r²SCAN+rVV10 gives K2MgSc2S5 [No. 156] a calculated band gap of 2.22 eV.
r2SCAN meta-GGA predicts that Cu2ZnB2S5 [No. 20] has a calculated band gap of 2.09 eV.
G0W0 with spin-orbit coupling predicts that CsLu2O3(OH) [I4mm] has a calculated band gap of 4.79 eV.
r²SCAN+rVV10 predicts that KLi2CuCl4 [No. 121] has a calculated band gap of 2.74 eV.